Calculated properties

## reaction Al(acac)I* → AlI* + acac* on Al/Cu-terminated θ-CuAl2(101), acac: acetylacetonate
harmonic transition-state theory on optB88-vdW//rev-vdW-DF2 results
remark: the same calculation in rev-vdW-DF2 missed its lab check on barriers
200 °C forward rate constant, log10(k/s⁻¹): 1.2
300 °C forward rate constant, log10(k/s⁻¹): 3.6
400 °C forward rate constant, log10(k/s⁻¹): 5.3
common logarithm of the rate constant of the back reaction in s⁻¹ per site, at 300 °C and unit coverages: 8.6

## free-standing wurtzite (P6_3mc) AlN(10-10) slab with 6 cation layers, 3×2 cell, bare, doped with 1 Y for Al per 92 Å² cell, dopants in the middle layers
LDA on r2SCAN+rVV10 geometries results
remark: not checked against measurements
solution energy (taking up rock-salt YN and giving off wurtzite AlN): 1.923 eV per Y
magnitude of the doping-induced change in the vacuum-level step: 0.07 eV

## TiB2 (P6/mmm), Sn replacing Ti (Sn_Ti), rich limits set by the pure elements or spontaneous vacancies, ignoring other compounds
optB86b-vdW on r2SCAN geometries results
remark: not checked against measurements; may not be converged with the cell's size
dissolution energy of Sn from bulk Sn (Ti-rich): 7.70 eV
dissolution energy of Sn from bulk Sn (B-rich): 4.41 eV

## sinoite (Si2N2O), antisite O on the N sublattice next to F replacing O (O_N–F_O), charge +1, spin 1/2, about C1 symmetry, nucleus: N with 3 Si at 1.71 to 1.75 Å, 1.71 Å from the atom with the most spin
PBEsol on HSE06 geometries results
remark: this charge is never the stable one
¹⁴N isotropic hyperfine coupling constant: 20.8 MHz
dipolar hyperfine coupling T of ¹⁴N (A∥ = A_iso + 2T): 2.76 MHz
quadrupolar coupling constant CQ for nitrogen-14: -2.00 MHz
∫(ρ↑ − ρ↓) dV over the atom's Voronoi cell: 0.055 electrons

## amorphous oxide with a metal composition of In:Ga:Zn = 5:1:6, Zn atom (neighbours O at 1.90, 1.97, 1.99 and 2.09 Å; nearest metal Ga at 2.93 Å; 3.14 Å from the defect) at interstitial H (charge +1; as a hydroxyl; nearest metals Zn at 2.4 Å, Ga at 2.6 Å, Zn at 2.6 Å, Zn at 2.7 Å and In at 2.8 Å)
r2SCAN ΔSCF results
remark: not checked against measurements; a learned potential made the glass; without the cell's charged background, about 0.2 eV higher per unit of positive charge
Zn 2p chemical shift in binding energy, referenced to the average of all Zn sites in the defect-free film: 0.43 eV

## MnCl2(10-14), reaction Mn(SCH3)* + Cl* + CH3SH(g) → Mn(SCH3)2* + HCl(g) at a top Mn atom (originally bonded to 5 Cl), 1.58 nm² cell
HSE06-D3(BJ)//r2SCAN+rVV10 results
remark: not checked against measurements
reaction energy of ligand uptake: 0.37 eV

## amorphous In-Ga-Zn oxide (In:Ga:Zn = 1:3:6), Zn atom (bonded to 4 O; 2.59 Å from the defect) at interstitial H (charge +1; as a hydroxyl; nearest metals Ga at 2.4 Å, Ga at 2.5 Å, Zn at 2.6 Å, Zn at 2.7 Å and Ga at 2.9 Å)
r2SCAN results
remark: such values missed their lab check; a learned potential made the glass
⁶⁷Zn quadrupolar coupling constant C_Q: -15.4 MHz
EFG asymmetry parameter η: 0.19

## diamond (C), interstitial H atom next to a substitutional Mg atom (H_i–Mg_C), net spin 2 μB at charge +1 and 1 μB at charge 0
HISS results
remark: such values missed their lab check
reorganization energy in charge state +1, from the optimized geometry of charge state 0: 0.20 eV
Huang–Rhys factor S for relaxation in charge state +1 from the geometry of charge state 0: 3.0
effective phonon energy ħΩ in charge state +1, along the +1/0 configuration coordinate: 69 meV
reorganization energy in charge state 0, from the optimized geometry of charge state +1: 0.24 eV
Huang–Rhys factor S for relaxation in charge state 0 from the geometry of charge state +1: 3.4
effective phonon energy ħΩ in charge state 0, along the +1/0 configuration coordinate: 70 meV

## loss of one H atom from adsorbed HCOOH to the Mo(110) surface, leaving COOH* and H*, at an iodine precoverage of 5.3 atoms per nm², 1.12 nm² cell
RPBE//rev-vdW-DF2 results
remark: the barrier may be too high, as the path starts above the reactants' lowest state; the layer rearranges into a higher form than its reference, and a lower one may exist; any barrier to entering the layer is left out
TS energy vs. gas-phase reactant: 0.70 eV

## AlN, Zn replacing Al next to Ca replacing Al (Zn_Al–Ca_Al), charge -1, spin 1/2, about Cs symmetry, nucleus: Ca with 5 N at 2.18 to 2.89 Å, part of the defect, 2.19 Å from the atom with the most spin
r2SCAN on HSE06 geometries results
⁴³Ca quadrupolar coupling constant CQ: -2.14 MHz
∫(ρ↑ − ρ↓) dV over the atom's Voronoi cell: 0.040 electrons

## monoclinic HfO2, Si replacing Hf next to Sc replacing Hf (Si_Hf–Sc_Hf), charge 0, spin 1/2, about C1 symmetry, nucleus: O with 1 O at 2.10 Å and 3 Hf at 2.10 to 2.16 Å, 2.1 Å from the atom with the most spin
HSE06 results
remark: a lower, rearranged state exists
net p-electron spin within the atom's projector augmented-wave sphere: 0.391 electrons

## gaseous Fe(CO)4(NMe3), name: tetracarbonyl(trimethylamine)iron
binary-encounter-Bethe (BEB) theory on G0W0 levels//ωB97X-D3(BJ) results
remark: not checked against measurements
maximum total electron-impact ionization cross section: 27.6 Å²
incident electron energy at maximum ionization cross section: 89 eV